{"compound": "alpha-V2O5", "space_group": "Pmmn", "method": "r2SCAN+U", "density [g/cm³]": 3.38, "energy above competing phases [meV/atom]": 8, "experimental value": "density = 3.357 g/cm³ (rhombic, 291 K)"}
{"compound": "NiCrO3", "space_group": "P-1", "method": "r2SCAN+U", "density [g/cm³]": 5.50, "energy above competing phases [meV/atom]": 41}
{"compound": "Cr3S4", "space_group": "I4_1/amd", "method": "r2SCAN", "density [g/cm³]": 3.77, "energy above competing phases [meV/atom]": 16, "cohesive energy [eV/atom]": 4.18, "states at Fermi level [per eV per atom]": 0.12, "experimental value": "Cr3S4 (C2/m): density = 4.158 g/cm³ (x-ray)"}
{"compound": "LaTh2PS4", "space_group": "Pna2_1", "method": "r2SCAN+rVV10", "density [g/cm³]": 6.65, "cohesive energy [eV/atom]": 6.30}
{"compound": "SrSiN2", "space_group": "P2_1/c", "method": "r2SCAN", "density [g/cm³]": 4.33, "energy above competing phases [meV/atom]": -90, "cohesive energy [eV/atom]": 5.40}
{"compound": "Gd2CrS4", "space_group": "I-42d", "method": "PBE", "density [g/cm³]": 4.75, "energy above competing phases [meV/atom]": 101, "cohesive energy [eV/atom]": 4.97}
{"compound": "ScTi4PdBi2", "space_group": "I4/mcm", "method": "PBE", "density [g/cm³]": 7.99, "energy above competing phases [meV/atom]": 163, "cohesive energy [eV/atom]": 4.48, "states at Fermi level [per eV per atom]": 1.38}
{"compound": "Ge4H9Br7", "space_group": "P1", "method": "r2SCAN+D4", "density [g/cm³]": 3.11}
{"compound": "V(SO4)(OH)", "space_group": "C2/c", "method": "PBE", "density [g/cm³]": 3.01, "energy above competing phases [meV/atom]": 53, "cohesive energy [eV/atom]": 4.84, "states at Fermi level [per eV per atom]": 0.29}
{"compound": "Cs3Au3SbAs", "space_group": "R3m", "method": "r2SCAN+rVV10", "density [g/cm³]": 7.18, "energy above competing phases [meV/atom]": 1, "cohesive energy [eV/atom]": 3.03}
{"compound": "cryolite-type potassium hexafluoroyttrate", "space_group": "P2_1/c", "method": "r2SCAN", "density [g/cm³]": 2.88, "energy above competing phases [meV/atom]": 22, "cohesive energy [eV/atom]": 4.77}
{"compound": "HgPt2Se3", "space_group": "P-3m1", "method": "r2SCAN", "density [g/cm³]": 10.65, "energy above competing phases [meV/atom]": -47, "cohesive energy [eV/atom]": 3.67, "states at Fermi level [per eV per atom]": 0.12, "experimental value": "density = 10.9 g/cm³ (jacutingaite, synthetic)"}
{"compound": "CsAlTi2O6", "space_group": "I41/a", "method": "r2SCAN+rVV10", "density [g/cm³]": 3.20, "energy above competing phases [meV/atom]": 70, "cohesive energy [eV/atom]": 6.28}
{"compound": "zirconium trichloride", "space_group": "P-1", "method": "r2SCAN+D4", "density [g/cm³]": 3.30, "energy above competing phases [meV/atom]": 40, "experimental value": "ZrCl3 (phase not stated): density = 3 g/cm³ (291 K)"}
{"compound": "YNi4B", "space_group": "P6/mmm", "method": "r2SCAN", "density [g/cm³]": 7.62, "energy above competing phases [meV/atom]": -31, "cohesive energy [eV/atom]": 5.28, "states at Fermi level [per eV per atom]": 0.38}
{"compound": "LaAlS3", "space_group": "Cmcm", "system": "no spin", "method": "PBE", "density [g/cm³]": 4.25, "cohesive energy [eV/atom]": 4.97}